DFT results

Within r²SCAN ΔSCF, a Bi(Ga) center in zincblende GaAs (F4̄3m, cubic) (charge +2, atom: As with 3 Ga at 2.48 Å and 1 Bi at 2.70 Å, 2.7 Å from the defect) (remark: such values missed their lab check; one k-point can split like atoms by about 0.3 eV; less sure, as charge may have moved towards the hole) is found to have an As 3d binding energy shift with respect to the pristine bulk of 0.87 eV and a final-state contribution to the As 3d core-level shift relative to the perfect crystal of -0.19 eV.